Computed values

Within HSE06 ΔSCF on r2SCAN+rVV10 geometries, a C atom (in C4H8O; bonded to H, O and C, and to O of the surface) of reacted butanal (turned into C4H9O2 (with OH from the slab, on Si)) on (101) face of alpha-cristobalite SiO2 carrying 4.9 hydroxyls per square nanometre as single silanols (surface coverage 0.61 nm⁻²) (remark: not checked against measurements; other products may be lower) is found to have a core-level C 1s binding-energy shift (relative to C bonded to H, O and C in gaseous butanal) of -0.06 eV.

Within rev-vdW-DF2, the reaction RuO(PhEt)* → RuO* + PhEt* on Ru(10-15) (PhEt: ethylbenzene) (remark: this method puts whole depositions too far uphill) is found to have an energy of reaction with all species adsorbed separately of -0.36 eV.